First-principles data

HSE06 gives a sheet of Mo2Te2SeS an energy of mixing from Mo2SeS3 and Mo2Te3Se as such sheets of 4.636 meV/atom.